First-principles data

crystal; symmetry; theory; heat of formation [eV atom⁻¹]; measured
GaCuSeS; #9; HSE06; -0.68; -
NiMgGe₂O₆; #146; r2SCAN+U; -2.05; -
CaV3O5; Cmcm; r2SCAN; -2.73; -
Ba2Mg(BO3)2; R-3m; HSE06; -2.87; -
intermetallic V₄Zn₅; #139; r2SCAN; -0.09; -
skutterudite Ir₂Sn₃S₃; -; r2SCAN; -0.56; -
zirconium aluminum nitride (Zr₄AlN₂); #194; r2SCAN; -1.26; -
pyrochlore V₂Lu₂O₇; -; r2SCANh; -3.28; -
BiNiO₅As; #2; r2SCAN+U; -1.47; -
intermetallic Y₃Ni₆Zn₅; #71; r2SCAN; -0.38; -
strontium platinum silicide (SrPtSi); #187; r2SCAN; -0.96; -
bismuth ruthenium telluride (BiRuTe); #14; r2SCAN; -0.22; -
nickel silver silicide (Ni₂AgSi₄); #166; r2SCAN; -0.24; -
ScZn2Ge; P4/mmm; r2SCAN; -0.44; -
P2Se3; P21/c; r2SCAN+rVV10; -0.07; -
AgCd2InSe4; Cm; r2SCAN+rVV10; -0.59; -
Ca₃BO₃P; #194; r2SCAN+rVV10; -2.64; -
Ni3Ti-type Pt₃Hf; -; r2SCAN; -1.15; formation enthalpy -513 kJ/mol (298 K)
intermetallic Pr₂RhAu; #11; r2SCAN; -0.80; -
thallium hafnium telluride (TlHfTe₂); #166; r2SCAN; -0.68; -
ordered CdSnSb₁.₅P₀.₅; #5; r2SCAN; -0.09; -
ordered Ca₂Hf₀.₅Zr₀.₅O₄; #55; r2SCAN; -3.51; -
CuGeAsS; Pmn21; r2SCAN; -0.26; -
intermetallic Ta₄MoFe; #123; r2SCAN; -0.10; -